| Crystal | Space group | System | Theory | Remark | Result |
|---|---|---|---|---|---|
| Cs2PdCl4 (cesium tetrachloropalladate(II)) | P4/mmm | neutral chlorine vacancy (V_Cl), 28-atom cell, chemical potentials of the pure elements | MACE-MPA-0 (machine-learned potential) | - | formation energy 2.3 eV |
| C4 Nb2 Ta1 Ti1 | P4mm | - | r2SCAN+SOC | doubtful: it includes the strain energy of another functional's geometry | ΔH_f -0.8 eV per atom |
| Zr2Se3S | Cm | - | DFT-r2SCAN | - | hole effective mass (harmonic mean over directions) 0.427 m_e |
| MoP | P-6m2 | (11-20) surface, 11.2 Å film | DFT-PBE | doubtful: it includes the strain energy of another functional's geometry | surface energy γ 2.4 J/m^2 |